Simulation summary

HSE06 gives Si substituting for N (site 1 of 3) in Ba5CrN5 in C2/m (1 in 20) a substitution energy of 2.27 eV.
PBEsol gives Mn4CoAl5 in P4/mmm a lowest zone-center optical phonon frequency (negative if imaginary) of 96.54 cm⁻¹.
HSE06 predicts that Bi$_{\mathrm{Ge}}$ in InSrGeH in No. 156 (1 of 9 replaced) has a computed largest energy gap near the Fermi level of 0.842 eV and a computed energy of the lowest unoccupied state relative to the highest occupied state of 0.000 eV.
r2SCAN+rVV10 predicts that Cr$_3$W$_{13}$ in No. 38 has a near-Fermi-level density of states (DOS, window half-width ≈ 0.4 eV) of 0.505 states/eV per atom.
PBEsol predicts that a (010)-oriented surface of SnLa$_3$Sb$_2$ in No. 71 (9.7 Å thick film) has a near-Fermi-level density of states (DOS, window half-width ≈ 0.2 eV) of 0.752 states/eV per atom.
r2SCAN gives ordered Fe$_2$CoSn$_{0.5}$Si$_{0.5}$ in No. 115 a near-Fermi-level density of states (DOS, window half-width ≈ 0.4 eV) of 0.625 states/eV per atom, a degree of spin polarisation around E$_F$ of -38.96 % and a max. atomic spin moment m$_s$ of 2.955 μ_B.
r2SCAN+D3(BJ) predicts that TiSnZr$_2$Te$_8$ in No. 12 has a near-Fermi-level density of states (DOS, window half-width ≈ 0.4 eV) of 0.364 states/eV per atom and a mixing energy relative to Zr$_3$TiTe$_8$ and Sn$_3$TiTe$_8$ in the R$\bar{3}$m structure of 23.12 meV atom⁻¹.
HSE06 gives Sn$_{\mathrm{In}}$ (site 4 of 4) in ordered Sc$_{0.2}$In$_{0.8}$N in No. 8 (1 of 12 replaced) a computed largest energy gap near the Fermi level of 1.237 eV and a computed energy of the lowest unoccupied state relative to the highest occupied state of 0.000 eV.